## Mn3Cu2 [I4/mmm]
r2SCAN results
magnetic moment: 0.00 μB per atom

## Ni2FeSbO6 [Pna21]
r2SCAN+U results
remark: the magnetic order is undecided
highest magnetic moment on any atom: 3.77 μB
magnetization: 0.00 T
E(lowest non-FM order) − E(FM): -61 meV per magnetic atom

## Sr2MoO4 [Pccn]
r2SCAN+U results
formation energy: -2.77 eV atom⁻¹

## TiNbCrMnNi [P4/mmm]
r2SCAN results
ρ: 7.47 g/cc
decomposition energy ΔE_d (compound minus competing phases): 115 meV atom⁻¹
cohesive energy per atom: 4.56 eV atom⁻¹
DOS at the Fermi level: 0.44 per eV per atom